{"compound": "C", "space_group": "Fd-3m", "system": "Al on C's site next to B on C's site, in its lowest form at each charge", "method": "HSE06", "lowest eigenvalue of the elastic dipole tensor in charge state +1, with the Fermi level at the VBM (positive for lattice expansion) [eV]": 21.3, "middle of the three eigenvalues of the elastic dipole P, charge state q = +1, Fermi level pinned at the VBM, P > 0 for expansion [eV]": 30.8, "highest principal component of the elastic dipole tensor, P_max (charge state +1, Fermi level at the valence band maximum, positive for expansion of the host) [eV]": 39.2}
{"compound": "diamond-cubic Ge", "space_group": "Fd-3m, No. 227", "system": "interstitial C (C_i), in its lowest form at each charge", "method": "r²SCAN", "lowest eigenvalue of the elastic dipole tensor in charge state +1, with the Fermi level at the VBM (positive for lattice expansion) [eV]": -2.1, "middle of the three eigenvalues of the elastic dipole P, charge state q = +1, Fermi level pinned at the VBM, P > 0 for expansion [eV]": 7.5, "highest principal component of the elastic dipole tensor, P_max (charge state +1, Fermi level at the valence band maximum, positive for expansion of the host) [eV]": 14.7}
{"compound": "cubic BAs", "space_group": "F-43m, No. 216", "system": "interstitial Cl (Cl_i), in the lowest form on its migration path", "method": "PBEsol", "remark": "not checked against measurements", "lowest eigenvalue of the elastic dipole tensor in charge state +1, with the Fermi level at the VBM (positive for lattice expansion) [eV]": 8.1, "middle of the three eigenvalues of the elastic dipole P, charge state q = +1, Fermi level pinned at the VBM, P > 0 for expansion [eV]": 11.5, "highest principal component of the elastic dipole tensor, P_max (charge state +1, Fermi level at the valence band maximum, positive for expansion of the host) [eV]": 41.2}
{"compound": "alpha-Al2O3", "space_group": "R-3c, No. 167", "system": "interstitial H paired with a Mg dopant on an Al site (H_i–Mg_Al), in its lowest form at each charge", "method": "DD-r2SCAN", "remark": "the supercell may bias an open shell's anisotropy; not checked against measurements", "lowest eigenvalue of the elastic dipole tensor in charge state +2, with the Fermi level at the VBM (positive for lattice expansion) [eV]": 10.5, "middle of the three eigenvalues of the elastic dipole P, charge state q = +2, Fermi level pinned at the VBM, P > 0 for expansion [eV]": 12.4, "highest principal component of the elastic dipole tensor, P_max (charge state +2, Fermi level at the valence band maximum, positive for expansion of the host) [eV]": 27.4}
{"compound": "β-Si3N4", "system": "interstitial H paired with an Al dopant on a Si site (H_i–Al_Si), in its lowest form at each charge", "method": "r²SCAN", "remark": "the pair may not be bound; not checked against measurements", "lowest eigenvalue of the elastic dipole tensor in charge state -2, with the Fermi level at the VBM (positive for lattice expansion) [eV]": 11.3, "middle of the three eigenvalues of the elastic dipole P, charge state q = -2, Fermi level pinned at the VBM, P > 0 for expansion [eV]": 12.5, "highest principal component of the elastic dipole tensor, P_max (charge state -2, Fermi level at the valence band maximum, positive for expansion of the host) [eV]": 19.6}
{"compound": "wurtzite AlN", "system": "Sn dopant on an Al site (Sn_Al), in its lowest form at each charge", "method": "DD-r2SCAN", "remark": "not checked against measurements", "lowest eigenvalue of the elastic dipole tensor in charge state +1, with the Fermi level at the VBM (positive for lattice expansion) [eV]": 6.7, "middle of the three eigenvalues of the elastic dipole P, charge state q = +1, Fermi level pinned at the VBM, P > 0 for expansion [eV]": 6.7, "highest principal component of the elastic dipole tensor, P_max (charge state +1, Fermi level at the valence band maximum, positive for expansion of the host) [eV]": 16.1}
{"compound": "monoclinic ZrO2", "space_group": "P2_1/c, No. 14", "system": "interstitial Au (Au_i), in the lowest form on its migration path", "method": "r²SCAN", "remark": "a rival form or path lies close; not checked against measurements", "lowest eigenvalue of the elastic dipole tensor in charge state +3, with the Fermi level at the VBM (positive for lattice expansion) [eV]": 9.5, "middle of the three eigenvalues of the elastic dipole P, charge state q = +3, Fermi level pinned at the VBM, P > 0 for expansion [eV]": 18.6, "highest principal component of the elastic dipole tensor, P_max (charge state +3, Fermi level at the valence band maximum, positive for expansion of the host) [eV]": 22.5}
{"compound": "hexagonal La2O3", "space_group": "P-3m1", "system": "Al on La's site next to interstitial H, in its lowest form at each charge", "method": "HSE06", "remark": "not checked against measurements", "lowest eigenvalue of the elastic dipole tensor in charge state +1, with the Fermi level at the VBM (positive for lattice expansion) [eV]": -9.2, "middle of the three eigenvalues of the elastic dipole P, charge state q = +1, Fermi level pinned at the VBM, P > 0 for expansion [eV]": -6.6, "highest principal component of the elastic dipole tensor, P_max (charge state +1, Fermi level at the valence band maximum, positive for expansion of the host) [eV]": 4.3}